Relaxed structures from a DFT study of these cases:
- a Si dangling bond (backed by two Si and one O) with added OH near the interface of SiO2 on Si0.75Ge0.25(001) strained to Si
- a Si dangling bond (backed by two Si and one O) near the interface of SiO2 on Si0.75Ge0.25(001) strained to Si

They can include metastable forms and reference structures, such as a clean host or a free molecule. Learned potentials proposed many of the starting structures, and made any amorphous part.

A periodic cell (Ge20H6O70Si113), relaxed in r2SCAN:
209
Lattice="10.8886 0 0 0 10.8886 0 0.5327 0.1803 30.2467" pbc="T T T"
O 2.829 8.211 0.147
O 8.332 2.73 0.24
Si 4.428 4.079 0.59
Si 1.676 7.111 0.586
Si 3.947 9.34 0.611
Si 1.187 1.278 0.724
Si 9.144 9.096 0.746
Si 7.262 1.574 0.759
Si 7.441 7.39 0.761
Si 9.423 3.804 0.861
Si 2.817 5.387 1.804
Si 2.83 0.081 1.923
Si 5.57 8.213 1.941
Si 8.306 5.545 1.978
Si 0.103 8.203 1.958
Si 5.692 2.772 2.051
Si 8.292 10.85 2.09
Si 10.88 2.602 2.227
Si 4.189 6.767 3.236
Si 4.213 1.413 3.314
Si 1.495 4.07 3.304
Si 1.474 9.581 3.312
Si 6.992 4.157 3.402
Si 9.706 6.816 3.376
Si 6.846 9.556 3.404
Si 9.569 1.27 3.556
Si 2.861 8.181 4.628
Si 2.872 2.766 4.701
Ge 5.521 5.456 4.737
Si 8.295 8.195 4.706
Ge 5.5 0.028 4.782
Si 8.285 2.763 4.802
Ge 0.14 5.412 4.754
Ge 0.125 10.822 4.836
Ge 1.517 1.401 6.144
Ge 1.53 6.846 6.118
Ge 6.94 6.845 6.138
Si 4.147 9.5 6.127
Ge 6.908 1.413 6.187
Si 4.182 4.085 6.152
Si 9.659 4.064 6.179
Si 9.607 9.482 6.189
Si 8.297 5.435 7.517
Si 2.862 5.457 7.533
Si 5.538 8.199 7.52
Si 10.998 8.156 7.529
Si 2.839 10.874 7.524
Si 8.287 10.891 7.543
Si 11.012 2.729 7.555
Si 5.531 2.764 7.555
Si 4.173 1.382 8.873
Si 9.633 1.374 8.914
Si 1.509 4.076 8.889
Si 6.943 4.088 8.898
Si 4.2 6.835 8.905
Si 9.645 6.794 8.88
Si 1.472 9.518 8.884
Si 6.91 9.538 8.891
Si 8.289 8.166 10.219
Si 2.873 2.743 10.27
Si 8.294 2.75 10.29
Ge 5.567 5.443 10.289
Ge 10.997 5.406 10.27
Si 2.846 8.204 10.272
Ge 5.519 10.913 10.268
Ge 10.99 10.863 10.294
Si 9.591 9.476 11.645
Ge 1.525 1.375 11.681
Ge 6.886 1.418 11.702
Si 4.214 4.071 11.693
Si 9.65 4.066 11.704
Ge 1.509 6.795 11.671
Ge 6.971 6.835 11.697
Si 4.16 9.57 11.682
Si 10.934 8.106 13.007
Si 5.551 8.239 12.999
Si 8.219 10.826 12.987
Si 11.031 2.721 13.051
Si 2.906 5.435 13.068
Si 8.33 5.434 13.097
Si 2.853 10.907 13.134
Si 5.532 2.785 13.161
Si 9.6 1.29 14.255
Si 1.416 9.432 14.317
Si 1.55 4.06 14.409
Si 4.263 6.889 14.374
Si 6.875 9.529 14.431
Si 6.972 4.136 14.505
Si 9.645 6.802 14.499
Si 4.18 1.421 14.561
Si 10.893 10.753 15.589
Si 8.369 2.654 15.708
Si 2.802 8.163 15.705
Ge 11.087 5.414 15.82
Ge 5.765 5.742 15.844
Si 8.271 8.221 15.804
Si 3.02 2.975 15.945
Ge 5.575 10.92 15.907
O 1.071 0.89 16.298
Si 10.075 3.619 16.985
Si 4.203 4.604 17.084
Si 1.811 6.578 17.127
Si 3.958 9.613 17.102
Si 9.416 9.758 17.1
Si 7.294 1.163 17.158
Si 0.808 2.006 17.445
O 2.315 2.626 17.447
Ge 6.943 7.178 17.499
O 3.024 5.608 17.654
O 8.366 10.907 17.654
H 3.028 10.537 17.81
O 5.013 3.977 18.35
H 9.652 3.986 18.348
O 1.103 7.221 18.444
O 9.99 8.97 18.423
O 6.795 2.007 18.464
Si 5.355 8.57 18.61
O 11.201 1.206 18.764
Si 6.316 3.411 19.111
O 7.548 4.474 19.137
O 9.591 6.422 19.197
Si 10.631 7.679 19.176
Si 8.011 6.025 19.383
O 5.962 9.859 19.452
O 4.782 7.537 19.761
Si 10.927 1.247 20.354
O 5.844 3.139 20.617
O 9.339 1.196 20.726
O 11.039 8.148 20.67
O 0.683 2.619 20.879
Si 5.655 10.426 20.945
O 4.658 0.805 20.983
O 7.748 6.307 20.975
O 0.706 10.788 20.977
O 3.262 2.977 21.262
Si 4.58 7.687 21.367
Si 4.722 2.35 21.467
O 1.601 4.99 21.604
Si 10.936 9.452 21.622
O 7.045 10.919 21.579
O 3.051 7.292 21.708
Si 1.781 3.371 21.786
O 4.945 9.219 21.771
Si 8.602 0.276 21.852
O 9.357 9.732 21.878
O 5.533 6.696 22.205
Si 7.019 6.106 22.415
Si 2.344 6.092 22.529
O 6.971 4.552 22.891
O 5.232 2.497 22.999
O 0.79 9.175 23.021
O 8.75 0.992 23.286
O 1.49 2.871 23.292
O 3.491 5.262 23.316
O 1.36 6.702 23.648
O 7.727 6.956 23.6
Si 6.198 3.485 23.849
H 1.904 3.314 24.041
Si 0.681 8.063 24.185
O 10.039 7.732 24.492
Si 8.115 1.219 24.747
O 7.213 2.565 24.707
O 5.296 4.323 24.901
Si 3.91 5.141 24.862
Si 8.603 7.201 24.936
O 7.234 10.798 25.164
O 2.676 4.312 25.523
O 4.091 6.598 25.525
O 1.379 8.608 25.519
O 8.745 5.79 25.741
O 9.352 1.449 25.766
O 7.977 8.342 25.908
O 5.465 8.85 25.956
H 2.836 10.596 26.101
Si 6.923 9.549 26.16
O 0.799 2.684 26.417
Si 4.576 7.669 26.641
Si 2.162 9.426 26.673
Si 2.08 3.577 26.837
Si 10.195 2.23 26.896
O 9.396 3.607 27.247
Si 9.006 5.185 27.221
O 3.274 8.39 27.285
O 3.261 2.65 27.409
O 5.404 4.154 27.625
O 5.441 6.836 27.742
O 6.99 10.154 27.668
O 1.108 9.934 27.797
O 5.45 1.425 27.896
O 1.676 4.741 27.886
O 10.235 6.033 27.89
O 10.386 1.18 28.127
O 7.667 5.4 28.09
Si 4.665 2.811 28.181
Si 6.074 5.459 28.325
Si 6.199 0.23 28.702
Si 0.612 5.562 28.78
Si 11.037 10.741 28.817
O 9.902 9.734 29.406
O 1.4 6.779 29.483
O 5.127 10.21 29.516
H 7.698 7.339 29.572
O 7.244 0.948 29.698
O 2.049 2.575 29.825
O 4.557 3.059 29.781
H 1.427 3.315 29.838
O 10.941 4.511 29.89
O 5.775 5.376 29.924
O 0.97 0.249 30.158

A periodic cell (Ge20H6O70Si113), relaxed in r2SCAN:
209
Lattice="10.8886 0 0 0 10.8886 0 0.5327 0.1803 30.2467" pbc="T T T"
O 2.82 8.216 0.144
O 8.308 2.724 0.247
Si 4.443 4.082 0.599
Si 1.67 7.107 0.578
Si 3.934 9.348 0.61
Si 1.188 1.304 0.77
Si 7.249 1.569 0.773
Si 9.398 3.817 0.842
Si 7.446 7.393 0.774
Si 9.151 9.106 0.762
Si 2.816 5.387 1.796
Si 2.821 0.071 1.948
Si 5.565 8.222 1.935
Si 8.291 5.539 1.999
Si 0.105 8.197 1.966
Si 5.687 2.77 2.071
Si 8.287 10.853 2.103
Si 10.857 2.631 2.224
Si 4.182 6.773 3.232
Si 4.204 1.411 3.328
Si 1.488 4.077 3.303
Si 1.465 9.574 3.329
Si 6.977 4.163 3.424
Si 9.696 6.815 3.383
Si 6.839 9.559 3.41
Si 9.562 1.289 3.559
Si 2.857 8.178 4.638
Si 2.861 2.771 4.705
Ge 5.504 5.465 4.747
Si 8.289 8.198 4.712
Ge 5.497 0.031 4.792
Si 8.275 2.769 4.815
Ge 0.139 5.417 4.759
Ge 0.113 10.831 4.838
Ge 1.509 1.404 6.149
Ge 1.526 6.847 6.128
Ge 6.933 6.848 6.143
Si 4.143 9.5 6.134
Ge 6.902 1.415 6.198
Si 4.17 4.089 6.158
Si 9.657 4.069 6.184
Si 9.6 9.488 6.192
Si 8.293 5.438 7.521
Si 2.854 5.458 7.543
Si 5.534 8.201 7.527
Si 10.992 8.162 7.532
Si 2.834 10.877 7.527
Si 11.006 2.731 7.561
Si 5.523 2.768 7.56
Si 8.281 10.894 7.551
Si 4.167 1.385 8.876
Si 9.629 1.376 8.92
Si 1.502 4.077 8.897
Si 6.938 4.091 8.901
Si 4.196 6.837 8.91
Si 9.64 6.798 8.883
Si 1.467 9.521 8.888
Si 6.905 9.54 8.897
Si 8.285 8.168 10.223
Si 2.868 2.745 10.275
Si 8.289 2.753 10.294
Ge 5.563 5.445 10.293
Ge 10.991 5.409 10.273
Si 2.841 8.207 10.275
Ge 5.513 10.916 10.271
Ge 10.986 10.865 10.298
Si 9.587 9.477 11.649
Ge 1.522 1.376 11.685
Ge 6.882 1.42 11.705
Si 4.21 4.072 11.696
Si 9.646 4.068 11.707
Ge 1.505 6.797 11.673
Ge 6.968 6.836 11.7
Si 4.156 9.572 11.685
Si 10.93 8.107 13.01
Si 5.548 8.241 12.999
Si 8.216 10.829 12.989
Si 11.028 2.722 13.053
Si 2.902 5.436 13.07
Si 8.326 5.435 13.1
Si 2.85 10.909 13.138
Si 5.528 2.786 13.165
Si 9.598 1.291 14.257
Si 1.412 9.434 14.319
Si 1.547 4.06 14.411
Si 4.261 6.89 14.373
Si 6.872 9.531 14.431
Si 6.97 4.136 14.507
Si 9.642 6.802 14.501
Si 4.177 1.421 14.564
Si 10.891 10.753 15.592
Si 8.367 2.654 15.709
Si 2.802 8.164 15.704
Ge 11.084 5.413 15.822
Ge 5.763 5.742 15.843
Si 8.268 8.223 15.804
Si 3.019 2.976 15.946
Ge 5.573 10.92 15.909
O 1.069 0.889 16.303
Si 10.073 3.617 16.988
Si 4.202 4.604 17.084
Si 1.812 6.578 17.121
Si 3.954 9.614 17.103
Si 9.414 9.758 17.101
Si 7.292 1.162 17.157
Si 0.808 2.007 17.449
O 2.315 2.627 17.449
Ge 6.936 7.181 17.495
O 3.023 5.608 17.653
O 8.364 10.907 17.657
H 3.024 10.537 17.811
O 5.01 3.979 18.352
H 9.649 3.981 18.352
O 1.106 7.225 18.438
O 9.989 8.972 18.426
O 6.794 2.008 18.462
Si 5.345 8.567 18.614
O 11.207 1.212 18.772
Si 6.314 3.411 19.11
O 7.543 4.477 19.14
O 9.593 6.417 19.177
Si 10.631 7.675 19.169
Si 8.011 6.029 19.367
O 5.951 9.853 19.462
O 4.766 7.533 19.761
Si 10.93 1.233 20.36
O 5.844 3.129 20.615
O 9.34 1.176 20.726
O 11.041 8.13 20.666
O 0.681 2.599 20.907
O 4.665 0.794 21.016
O 7.752 6.334 20.955
Si 5.655 10.41 20.96
O 0.71 10.771 20.973
O 3.267 2.964 21.274
Si 4.575 7.67 21.369
Si 4.731 2.345 21.478
O 1.602 4.969 21.628
Si 10.942 9.433 21.618
O 7.05 10.895 21.589
O 3.05 7.271 21.723
Si 1.786 3.35 21.805
O 4.946 9.198 21.783
Si 8.607 0.254 21.853
O 9.363 9.711 21.878
O 5.53 6.666 22.193
Si 7.032 6.112 22.395
Si 2.344 6.073 22.548
O 7.019 4.554 22.86
O 5.25 2.518 23.005
O 0.802 9.156 23.014
O 8.763 0.969 23.285
O 1.509 2.846 23.314
O 3.49 5.243 23.339
O 7.723 6.978 23.578
O 1.362 6.685 23.667
Si 6.243 3.502 23.83
H 1.97 3.256 24.052
Si 0.684 8.054 24.187
O 10.039 7.731 24.488
Si 8.135 1.22 24.744
O 7.247 2.574 24.691
O 5.367 4.368 24.883
Si 3.956 5.138 24.871
Si 8.596 7.208 24.919
O 7.239 10.814 25.181
O 4.095 6.597 25.536
O 1.382 8.607 25.517
O 2.782 4.245 25.562
O 8.715 5.79 25.712
O 9.379 1.453 25.752
O 7.977 8.351 25.896
O 5.466 8.858 25.955
H 2.837 10.595 26.099
Si 6.926 9.555 26.162
O 0.829 2.679 26.421
Si 4.581 7.676 26.645
Si 2.161 9.426 26.671
Si 10.21 2.242 26.885
Si 2.086 3.592 26.861
O 9.414 3.624 27.212
Si 9.023 5.204 27.192
O 3.276 8.395 27.286
O 3.22 2.659 27.571
O 5.415 4.169 27.6
O 5.454 6.846 27.743
O 6.987 10.143 27.679
O 10.264 6.069 27.806
O 1.101 9.94 27.786
O 5.473 1.429 27.859
O 1.663 4.763 27.873
O 10.388 1.193 28.116
O 7.687 5.405 28.078
Si 4.725 2.823 28.178
Si 6.098 5.472 28.319
Si 6.194 0.228 28.701
Si 0.588 5.572 28.773
Si 11.047 10.763 28.812
H 2.522 2.541 29.204
O 9.924 9.767 29.431
O 1.396 6.782 29.476
O 5.093 10.235 29.507
H 7.713 7.338 29.583
O 7.221 0.951 29.707
O 4.607 3.046 29.777
O 10.784 4.609 29.851
O 5.791 5.365 29.914
O 2.035 2.729 30.014
O 1.029 0.313 30.104

A periodic cell (Ge20H6O70Si113), relaxed in r2SCAN:
209
Lattice="10.8886 0 0 0 10.8886 0 0.5327 0.1803 30.2467" pbc="T T T"
O 2.849 8.219 0.141
O 8.345 2.726 0.235
Si 4.461 4.155 0.577
Si 1.695 7.12 0.576
Si 3.965 9.343 0.618
Si 1.173 1.224 0.697
Si 9.141 9.088 0.735
Si 7.292 1.565 0.761
Si 9.438 3.817 0.829
Si 7.447 7.387 0.774
Si 2.848 5.426 1.813
Si 2.822 0.058 1.927
Si 0.105 8.196 1.943
Si 5.589 8.227 1.95
Si 5.685 2.766 2.009
Si 8.308 5.532 1.977
Si 8.322 10.851 2.093
Si 10.923 2.627 2.171
Si 4.21 1.414 3.293
Si 1.52 4.079 3.287
Si 4.212 6.791 3.251
Si 1.471 9.565 3.314
Si 6.983 4.152 3.383
Si 9.708 6.812 3.365
Si 6.867 9.571 3.405
Si 9.614 1.295 3.524
Si 2.868 8.186 4.636
Si 2.885 2.773 4.69
Ge 0.155 5.417 4.738
Ge 5.534 5.457 4.736
Si 8.31 8.2 4.701
Ge 5.509 0.042 4.77
Si 8.299 2.765 4.774
Ge 0.136 10.834 4.826
Ge 1.532 1.407 6.135
Si 4.192 4.09 6.146
Ge 1.538 6.846 6.115
Ge 6.955 6.849 6.13
Si 4.159 9.513 6.12
Ge 6.924 1.421 6.172
Si 9.669 4.069 6.159
Si 9.619 9.492 6.179
Si 0.132 2.735 7.54
Si 5.548 2.771 7.544
Si 8.314 5.441 7.507
Si 2.871 5.46 7.529
Si 5.55 8.205 7.509
Si 11.01 8.165 7.521
Si 2.853 10.885 7.519
Si 8.296 10.898 7.534
Si 4.189 1.392 8.865
Si 9.644 1.381 8.904
Si 1.516 4.08 8.881
Si 6.957 4.097 8.888
Si 4.211 6.843 8.895
Si 9.657 6.803 8.872
Si 1.485 9.526 8.876
Si 6.921 9.545 8.882
Si 8.3 8.174 10.211
Si 2.884 2.751 10.262
Si 8.306 2.758 10.281
Ge 11.008 5.414 10.263
Ge 5.58 5.452 10.279
Si 2.858 8.212 10.263
Ge 5.531 10.921 10.26
Ge 11.001 10.871 10.285
Si 9.602 9.485 11.637
Ge 1.536 1.383 11.673
Ge 6.898 1.427 11.694
Si 4.225 4.08 11.683
Si 9.66 4.075 11.697
Ge 1.521 6.804 11.663
Ge 6.981 6.844 11.69
Si 4.171 9.579 11.675
Si 11.042 2.73 13.044
Si 10.945 8.115 12.998
Si 5.561 8.249 12.992
Si 8.231 10.836 12.98
Si 2.918 5.445 13.06
Si 8.34 5.443 13.09
Si 2.864 10.916 13.127
Si 5.543 2.794 13.152
Si 9.61 1.301 14.25
Si 1.425 9.442 14.31
Si 1.561 4.071 14.401
Si 4.272 6.9 14.368
Si 6.887 9.54 14.424
Si 6.982 4.146 14.499
Si 9.656 6.812 14.491
Si 4.191 1.432 14.553
Si 10.904 10.763 15.583
Si 8.378 2.665 15.703
Si 2.81 8.172 15.7
Ge 11.098 5.425 15.813
Ge 5.776 5.754 15.837
Si 8.284 8.232 15.797
Si 3.032 2.988 15.936
Ge 5.586 10.931 15.899
O 1.083 0.9 16.291
Si 10.087 3.629 16.977
Si 4.212 4.617 17.076
Si 1.818 6.59 17.124
Si 3.967 9.624 17.093
Si 9.427 9.769 17.095
Si 7.302 1.173 17.154
Si 0.82 2.017 17.437
O 2.327 2.637 17.438
Ge 6.956 7.189 17.491
O 3.033 5.62 17.648
O 8.376 10.918 17.648
H 3.04 10.547 17.804
O 5.022 3.986 18.34
H 9.669 4 18.342
O 1.11 7.23 18.444
O 10 8.983 18.419
O 6.801 2.015 18.461
Si 5.368 8.583 18.599
O 11.215 1.22 18.757
Si 6.326 3.424 19.102
O 7.561 4.483 19.117
O 9.598 6.439 19.205
Si 10.64 7.694 19.178
Si 8.018 6.034 19.378
O 5.972 9.878 19.434
O 4.801 7.553 19.755
Si 10.94 1.268 20.347
O 5.856 3.167 20.612
O 9.351 1.218 20.716
O 11.049 8.171 20.67
O 0.697 2.642 20.867
Si 5.662 10.452 20.924
O 4.668 0.833 20.955
O 7.743 6.298 20.97
O 0.718 10.811 20.976
O 3.273 3.007 21.256
Si 4.59 7.716 21.359
Si 4.731 2.374 21.454
O 1.603 5.017 21.607
Si 10.947 9.476 21.623
O 7.055 10.939 21.558
O 3.06 7.316 21.692
Si 8.609 0.3 21.841
Si 1.789 3.396 21.78
O 4.944 9.252 21.753
O 9.368 9.758 21.878
O 5.545 6.739 22.212
Si 7.021 6.125 22.417
Si 2.355 6.121 22.522
O 6.947 4.58 22.918
O 5.241 2.499 22.987
O 0.803 9.204 23.023
O 8.745 1.025 23.271
O 1.497 2.889 23.284
O 3.508 5.29 23.301
O 7.758 6.978 23.581
O 1.391 6.74 23.654
Si 6.184 3.491 23.858
H 1.876 3.354 24.038
Si 0.705 8.097 24.194
O 10.065 7.756 24.501
Si 8.128 1.241 24.741
O 7.207 2.576 24.715
O 5.254 4.294 24.915
Si 3.894 5.154 24.854
Si 8.626 7.214 24.924
O 7.259 10.811 25.162
O 2.625 4.361 25.497
O 4.109 6.599 25.53
O 1.401 8.652 25.527
O 9.379 1.478 25.74
O 8.762 5.793 25.712
O 7.99 8.348 25.9
O 5.48 8.859 25.94
Si 6.939 9.557 26.148
H 2.859 10.619 26.164
O 0.839 2.669 26.451
Si 4.604 7.674 26.637
Si 2.183 9.437 26.707
Si 2.112 3.59 26.831
Si 10.217 2.231 26.895
O 9.424 3.617 27.233
Si 9.087 5.209 27.19
O 3.378 2.714 27.309
O 3.302 8.389 27.291
O 5.597 4.159 27.616
O 5.495 6.846 27.724
O 6.992 10.157 27.659
O 10.369 6.036 27.768
O 1.136 9.927 27.849
O 1.769 4.712 27.935
O 5.503 1.462 27.955
O 10.364 1.148 28.103
Si 4.753 2.874 28.12
O 7.784 5.488 28.106
Si 6.19 5.503 28.319
Si 6.232 0.225 28.718
Si 0.667 5.549 28.767
Si 10.999 10.719 28.822
O 9.867 9.688 29.377
O 1.45 6.775 29.469
O 5.145 10.222 29.525
H 7.693 7.373 29.583
O 7.298 0.91 29.708
O 2.043 2.344 29.661
H 2.848 2.881 29.736
O 4.429 3.234 29.697
O 10.855 4.596 29.853
O 5.862 5.404 29.914
O 0.823 0.233 30.226

A periodic cell (Ge20H6O70Si113), relaxed in HSE06:
209
Lattice="10.8886 0 0 0 10.8886 0 0.5327 0.1803 30.2467" pbc="T T T"
O 2.845 8.196 0.173
O 8.329 2.714 0.271
Si 4.459 4.147 0.597
Si 1.692 7.097 0.602
Si 3.957 9.323 0.644
Si 1.161 1.198 0.725
Si 7.279 1.551 0.784
Si 7.449 7.371 0.805
Si 9.141 9.078 0.755
Si 9.427 3.798 0.859
Si 2.848 5.412 1.84
Si 2.808 0.032 1.952
Si 5.675 2.752 2.03
Si 8.303 5.516 2.007
Si 0.099 8.179 1.961
Si 5.584 8.209 1.969
Si 8.312 10.836 2.11
Si 10.913 2.604 2.194
Si 4.197 1.399 3.307
Si 1.514 4.06 3.301
Si 4.207 6.777 3.271
Si 1.461 9.543 3.336
Si 6.973 4.136 3.403
Si 9.702 6.799 3.383
Si 6.861 9.554 3.419
Si 9.6 1.279 3.544
Si 2.876 2.757 4.704
Si 2.861 8.17 4.652
Si 8.302 8.186 4.713
Si 8.289 2.75 4.789
Ge 0.149 5.4 4.75
Ge 5.525 5.442 4.752
Ge 0.125 10.815 4.841
Ge 5.499 10.915 4.779
Ge 1.521 1.392 6.147
Ge 1.531 6.829 6.128
Ge 6.947 6.835 6.143
Si 4.15 9.498 6.132
Ge 6.914 1.406 6.183
Si 4.181 4.074 6.159
Si 9.66 4.054 6.169
Si 9.607 9.475 6.193
Si 11.009 2.721 7.549
Si 2.862 5.444 7.54
Si 8.306 5.425 7.515
Si 10.999 8.15 7.528
Si 5.54 8.192 7.518
Si 2.845 10.869 7.527
Si 8.286 10.882 7.543
Si 5.537 2.757 7.553
Si 4.178 1.378 8.869
Si 9.631 1.368 8.908
Si 1.506 4.065 8.887
Si 6.948 4.081 8.892
Si 4.2 6.83 8.901
Si 9.647 6.789 8.876
Si 1.475 9.51 8.878
Si 6.911 9.53 8.888
Si 8.29 8.159 10.211
Si 2.874 2.737 10.262
Si 8.295 2.744 10.284
Ge 5.571 5.438 10.279
Ge 10.999 5.402 10.265
Si 2.846 8.199 10.266
Ge 5.521 10.908 10.264
Ge 10.99 10.857 10.284
Si 9.591 9.47 11.634
Ge 1.526 1.368 11.671
Ge 6.888 1.414 11.699
Si 4.214 4.066 11.68
Si 9.648 4.062 11.694
Ge 1.51 6.792 11.667
Ge 6.97 6.831 11.689
Si 4.157 9.566 11.673
Si 11.03 2.718 13.034
Si 10.932 8.107 12.998
Si 5.546 8.236 12.985
Si 8.223 10.817 12.977
Si 2.911 5.429 13.056
Si 8.328 5.429 13.085
Si 2.853 10.902 13.125
Si 5.527 2.783 13.15
Si 9.604 1.287 14.238
Si 1.415 9.433 14.31
Si 1.548 4.055 14.387
Si 4.26 6.887 14.361
Si 6.871 9.524 14.414
Si 4.174 1.419 14.548
Si 6.967 4.135 14.488
Si 9.638 6.802 14.481
Si 10.887 10.752 15.577
Si 8.366 2.65 15.678
Si 2.801 8.158 15.693
Ge 11.087 5.414 15.789
Ge 5.765 5.744 15.83
Si 8.256 8.211 15.787
Si 3.009 2.973 15.927
Ge 5.573 10.916 15.888
O 1.054 0.873 16.316
Si 10.069 3.621 16.948
Si 7.292 1.165 17.132
Si 4.195 4.602 17.062
Si 1.804 6.573 17.109
Si 3.96 9.608 17.087
Si 9.401 9.751 17.07
Si 0.797 2.013 17.436
O 2.303 2.628 17.422
Ge 6.937 7.174 17.496
O 3.017 5.604 17.63
O 8.361 10.906 17.621
H 3.03 10.533 17.789
O 5.014 3.977 18.321
H 9.634 4.009 18.301
O 6.795 2.017 18.43
O 1.086 7.211 18.421
O 9.982 8.96 18.384
Si 5.349 8.574 18.607
O 11.19 1.257 18.775
Si 6.311 3.413 19.089
O 7.543 4.473 19.125
O 9.582 6.433 19.206
Si 10.624 7.685 19.158
Si 8.007 6.019 19.384
O 5.947 9.867 19.441
O 4.783 7.55 19.764
Si 10.923 1.279 20.363
O 5.829 3.14 20.59
O 11.043 8.182 20.637
O 9.339 1.225 20.743
O 0.679 2.643 20.9
Si 5.65 10.438 20.932
O 4.652 0.814 20.971
O 7.742 6.282 20.976
O 0.703 10.815 20.968
O 3.257 2.99 21.267
Si 4.587 7.704 21.368
Si 4.716 2.357 21.452
O 1.601 5.006 21.639
Si 10.936 9.474 21.602
O 7.045 10.926 21.554
O 3.062 7.3 21.708
Si 8.596 0.286 21.846
Si 1.782 3.386 21.805
O 4.941 9.237 21.765
O 9.357 9.748 21.855
O 5.551 6.733 22.212
Si 7.023 6.114 22.422
Si 2.35 6.117 22.544
O 6.938 4.571 22.919
O 5.236 2.495 22.977
O 0.785 9.197 23.001
O 8.731 0.977 23.29
O 1.502 2.875 23.306
O 3.497 5.292 23.33
O 7.763 6.957 23.59
O 1.38 6.749 23.661
Si 6.176 3.479 23.852
H 1.879 3.339 24.059
Si 0.693 8.109 24.187
O 10.056 7.771 24.506
O 7.199 2.561 24.7
Si 8.112 1.225 24.751
O 5.247 4.273 24.915
Si 3.89 5.135 24.875
Si 8.625 7.216 24.932
O 7.236 10.81 25.193
O 2.627 4.338 25.52
O 1.391 8.684 25.508
O 4.112 6.574 25.556
O 9.36 1.476 25.748
O 8.78 5.806 25.731
O 7.976 8.35 25.897
O 5.469 8.842 25.968
Si 6.922 9.549 26.169
H 2.855 10.625 26.19
O 0.828 2.653 26.46
Si 4.587 7.659 26.657
Si 2.168 9.438 26.708
Si 2.096 3.573 26.848
Si 10.205 2.222 26.901
O 9.421 3.614 27.235
Si 9.078 5.205 27.205
O 3.356 2.701 27.344
O 3.275 8.375 27.284
O 5.57 4.149 27.634
O 6.968 10.148 27.68
O 10.345 6.026 27.817
O 5.467 6.833 27.753
O 1.114 9.916 27.848
O 1.733 4.695 27.941
O 5.482 1.452 27.987
O 10.351 1.134 28.104
Si 4.735 2.864 28.146
O 7.759 5.474 28.096
Si 6.169 5.49 28.332
Si 6.214 0.214 28.743
Si 0.649 5.527 28.797
Si 10.986 10.708 28.828
O 9.862 9.677 29.398
O 1.45 6.737 29.504
H 7.703 7.337 29.616
O 5.136 10.212 29.558
O 7.278 0.901 29.732
O 2.057 2.338 29.719
O 4.425 3.228 29.721
H 2.884 2.837 29.792
O 10.845 4.576 29.885
O 5.861 5.386 29.929
O 0.815 0.225 30.227
